Simulation summary

formula	symmetry	system	theory	remark	cell spin magnetic moment [μ_B]	largest atomic spin magnetic moment [μ_B]
HfCu2Se3	P2_1/m	neutral copper on the hafnium site, 24-atom host supercell	r2SCAN+D3(BJ)-ATM	doubtful: the moment doesn't fit the electron count, so bands are partly filled on this k-mesh	0.561	0.047